Computed values

Formula, System, Theory, Result
"Si(111), with one H on each top Si atom, then modified (added H: 5.2 per nm²)", "recoil ejection of SiH3 from the surface, kick along the outward normal to the group SiH3 as a whole, which has 1 Si-Si bond to the surface and whose Si lies 0.55 Å below the highest atom, 1.15 nm² cell at 0 K", r2SCAN meta-GGA, length of its Si-Si bond to the surface (before the kick) 2.34 Å; mean Si-H bond length within the group (before the kick) 1.48 Å; net Bader charge on the group before the kick 0.04 e
"(100)-oriented Si0.5Ge0.5 (2×1 surface reconstruction, termination of 1 Cl/dimer atom)", "recoil ejection of SiCl from the surface, kick along the outward normal to the group SiCl as a whole, which has 1 Si-Si and 2 Si-Ge bonds to the surface and whose Si lies 2.05 Å below the highest atom, 1.22 nm² cell at 0 K", r2SCAN meta-GGA, length of its Si-Si bond to the surface (before the kick) 2.35 Å; mean length of its Si-Ge bonds to the surface (before the kick) 2.42 Å; Si-Cl bond length within the group (before the kick) 2.04 Å; net Bader charge on the group before the kick 0.17 e